According to PBEsol, a (001) film of ScN (about 11 Å thick, with Ti for the outermost Sc) has a work function of 3.12 eV.

At the MACE-MPA-0+D3(BJ) (machine-learned potential) level, an InGaS3(11-20) slab (R3c) (film thickness 9.5 Å) shows a surface energy of 0.55 J/m2.

At the MACE-MPA-0 (machine-learned potential) level, the neutral O vacancy (next to 1 Si) in Sn2GeSiO8 (Cmmm) (24-atom cell, μ_i = μ_i(pure element)) shows a defect formation energy of 3.90 eV.

According to PBE, S substituting for O (next to 6 Mg) in Mg3ZnO4 (Pm-3m) (1 in 16) has a lattice constant a of 4.348 Å, a mean distance from the doped site to its 6 nearest neighbours of 2.335 Å and a change in volume per atom of 5.223 %.

At the LDA level, Cd3S2Se (P-3m1) (remark: doubtful: it includes the strain energy of another functional's geometry) shows an energy of formation of -0.53 eV/atom.

At the PBE+D4 level, CaMgSiCO6 (R3) (remark: doubtful: it includes the strain energy of another functional's geometry) shows an energy of mixing from CaMgC2O6 and CaMgSi2O6 in the R-3 structure of 99.72 meV/atom.

At the PBEsol level, calcium orthoplumbate (Pbam) shows an energy of formation of -2.29 eV/atom.

At the PBE level, the (0001) surface of alpha-quartz SiO2 (P3221) (10.9 Å film) (remark: doubtful: it includes the strain energy of another functional's geometry) shows a surface energy of 2.22 J/m2. Experiment gives SiO2 (quartz, P3121) a mean surface energy of 0.78 J/m² (powder).

According to r2SCAN, a neutral interstitial H atom in molybdenum mononitride (P63/mmc) (32-atom supercell) has a density of states within about 0.4 eV of the Fermi level of 0.389 states/eV per atom.

At the PBEsol level, Au3Ag (C2/m) shows a lattice constant a of 9.569 Å, a lattice constant b of 2.860 Å and a lattice constant c of 5.008 Å.

At the MACE-MPA-0 (machine-learned potential) level, SiC3 (P-4m2) (remark: doubtful: the cell and its end members may not have kept one structure) shows an energy of mixing from C and Si in the Fd-3m structure of 428.4 meV/atom.

At the MACE-MPA-0 (machine-learned potential) level, a Cd3Se2S(010) slab (Cmc21) (film thickness 11.0 Å) shows a surface energy of 0.25 J/m2.